DFT results

Formula  Symmetry  Case  Method  Remark  Result
InNi3  #194  (0001)-oriented surface, film thickness 10.4 Å  DFT-r2SCAN  -  E_vac − EF 4.71 eV
Al8CoCu2  #12  (0 0 1)-oriented surface, film thickness 14.9 Å  vdW-DF-C09  doubtful: it includes the strain energy of another functional's geometry  surface energy γ 1.43 J/m²
BaSi2Zn6  #123  Ag_Zn center (12-fold site), substitution level 1/24  r2SCAN+D4  doubtful  N(E) within ~0.4 eV of EF 0.227 states/eV per atom
AuBi2Ca  #129  neutral O_i center, 32-atom simulation cell  DFT-r2SCAN  -  largest displacement of a host atom 0.397 Å
Al2GaO6Sc  #164  (10-10)-oriented surface, film thickness 10.9 Å  PET-MAD-S 1.6 (machine-learned potential)  -  surface energy γ 1.35 J/m²
Cu2ZnGeTe4  I-4  Cl substituting for Te, 1 in 16  vdW-DF-C09  doubtful: it includes the strain energy of another functional's geometry  ΔE_sub -0.83 eV
HgMg2Se3  #9  (0 1 0)-oriented surface, film thickness 6.4 Å  DFT-HSE06  -  computed minimum direct band gap 2.811 eV
Pd11V  #65  (0 1 0)-oriented surface, film thickness 11.6 Å  DFT-r2SCAN  -  N(E) within ~0.2 eV of EF 1.228 states/eV per atom
BeHg6Te7  #146  -  DFT-r2SCAN  -  a-axis length 12.01 Å; length of lattice vector c 11.16 Å
CaN6Y3Zr2  #12  -  DFT-PBEsol  -  N(E) within ~0.4 eV of EF 0.141 states/eV per atom
Nb3Ti4  #139  (1 1 0)-oriented surface, film thickness 11.5 Å  DFT-PBEsol  -  E_vac − EF 4.57 eV
GeHfO8Sn2  #65  neutral Hf_Sn center, 24-atom simulation cell  mBJ  -  computed largest energy gap near the Fermi level 3.923 eV; computed E_gap (HOMO-LUMO) 3.923 eV
NaI3O8  P-4  P substituting for O (site 4 of 4), 3.12% P  DFT-HSE06  -  a-axis length 8.361 Å; length of lattice vector c 5.897 Å; average nearest-neighbor distance at the doped site 2.395 Å; per-atom volume change ΔV/V0 3.710 %
La2Se12Ti13  #1  middle pair  PET-OMat-S (machine-learned potential)  -  pairwise interaction energy ΔE_int (positive = repulsive) -1.047 eV
BaZn2  Imma  (110) surface, 6.3 Å film  DFT-r2SCAN  -  N(E) within ~0.2 eV of EF 0.803 states/eV per atom
B2Ba2NiO6  #12  (1 0 0)-oriented surface, film thickness 12.3 Å  N12-SX  -  computed energy band gap 3.48 eV